Mg6Ir2Rh, (0001) film, ~8 Å thick, indexed on the ordered crystal's axes, outermost Mg replaced by Hg by optB88-vdW → electronic DOS in a window of about ±0.2 eV centered on the Fermi energy 0.471 states/eV per atom
La2Pd6Sn [P-3m1] by mBEEF → electronic DOS in a window of about ±0.2 eV centered on the Fermi energy 0.506 states/eV per atom
LaIrRhAs2 [P4/nmm], (100) surface plane, 6.5-Å-thick slab by rev-vdW-DF2 → electronic DOS in a window of about ±0.2 eV centered on the Fermi energy 0.731 states/eV per atom
Ag2Cu3 [P4/mmm], (100) surface plane, 6.9-Å-thick slab by LDA → electronic DOS in a window of about ±0.2 eV centered on the Fermi energy 0.303 states/eV per atom
RhNiAl2 [Fm-3m] by HSE06 → electronic DOS in a window of about ±0.2 eV centered on the Fermi energy 0.464 states/eV per atom, average electron speed at the Fermi level 6.392 10⁵ m/s
YZn3 [Pnma], (001) surface, 5.0 Å film by HSE06 → electronic DOS in a window of about ±0.2 eV centered on the Fermi energy 0.726 states/eV per atom
YbRu2Si2, (100) film, about 8 Å thick, with Co for the outermost Ru by r²SCAN (remark: 4f moments left out) → electronic DOS in a window of about ±0.2 eV centered on the Fermi energy 0.583 states/eV per atom, spin polarization near EF -18.97 %, max. atomic spin moment ms 1.136 μ_B
LaVN2 [P3121], (10-10) surface, 6.4 Å film by r²SCAN → electronic DOS in a window of about ±0.2 eV centered on the Fermi energy 0.458 states/eV per atom, spin polarization near EF -14.43 %, max. atomic spin moment ms 1.126 μ_B
RuCoNi2 [R-3m], (11-20) surface plane, 7.6-Å-thick slab by mTASK → electronic DOS in a window of about ±0.2 eV centered on the Fermi energy 0.901 states/eV per atom, spin polarization near EF -40.99 %, max. atomic spin moment ms 2.153 μ_B
Ta10W [C2/m], (100) surface plane, 11.7-Å-thick slab by PBEsol → electronic DOS in a window of about ±0.2 eV centered on the Fermi energy 1.107 states/eV per atom
CaPtCuGa2 [I-4m2], (100) surface plane, 4.1-Å-thick slab by r2SCAN+SOC (remark: doubtful) → electronic DOS in a window of about ±0.2 eV centered on the Fermi energy 0.506 states/eV per atom
TaWN [P3m1], (11-20) surface plane, 6.1-Å-thick slab by PBEsol → electronic DOS in a window of about ±0.2 eV centered on the Fermi energy 0.465 states/eV per atom
Pt3S4Te2 [C2/m], (110) surface, 11.3 Å film by mBEEF → electronic DOS in a window of about ±0.2 eV centered on the Fermi energy 0.344 states/eV per atom
RuCo2Ag [P3m1], (11-20) surface, 5.3 Å film by PBEsol → electronic DOS in a window of about ±0.2 eV centered on the Fermi energy 1.199 states/eV per atom, spin polarization near EF -32.57 %, max. atomic spin moment ms 1.894 μ_B
BaPtAuBi2, (100) film, thickness t ≈ 10 Å (ordered-cell indices) by HSE06 → electronic DOS in a window of about ±0.2 eV centered on the Fermi energy 0.360 states/eV per atom
Pd5Sn [R32], (10-10) surface plane, 6.9-Å-thick slab by HSE12s (remark: doubtful) → electronic DOS in a window of about ±0.2 eV centered on the Fermi energy 0.468 states/eV per atom
NbRhNi2 [Pmmn], (001) surface plane, 13.8-Å-thick slab by r2SCAN-L → electronic DOS in a window of about ±0.2 eV centered on the Fermi energy 0.685 states/eV per atom
Sr2Pd2Ga, (100) film, ~10 Å thick, indexed on the ordered crystal's axes, outermost Sr replaced by Eu by HSE06 → electronic DOS in a window of about ±0.2 eV centered on the Fermi energy 0.430 states/eV per atom, spin polarization near EF -12.64 %, max. atomic spin moment ms 6.989 μ_B
BaIrPdIn2 [P4/nmm], (100) surface plane, 9.3-Å-thick slab by LDA → electronic DOS in a window of about ±0.2 eV centered on the Fermi energy 0.568 states/eV per atom
Rb2IrO2F4 [C2/m], (110) surface plane, 20.7-Å-thick slab by PBEsol → electronic DOS in a window of about ±0.2 eV centered on the Fermi energy 0.555 states/eV per atom, spin polarization near EF 98.75 %, max. atomic spin moment ms 0.340 μ_B
BaIr4Ge6 [I-42m], (001) surface plane, 4.5-Å-thick slab by PBEsol → electronic DOS in a window of about ±0.2 eV centered on the Fermi energy 0.566 states/eV per atom
Y5InSe4 [I4/m], (110) surface plane, 12.9-Å-thick slab by r²SCAN → electronic DOS in a window of about ±0.2 eV centered on the Fermi energy 0.362 states/eV per atom
TaWC2 [P-6m2], (11-20) surface plane, 7.4-Å-thick slab by r2SCAN+SOC → electronic DOS in a window of about ±0.2 eV centered on the Fermi energy 0.501 states/eV per atom
Pt7Cu4 [P-1], (010) surface plane, 4.6-Å-thick slab by vdW-DF-cx → electronic DOS in a window of about ±0.2 eV centered on the Fermi energy 1.245 states/eV per atom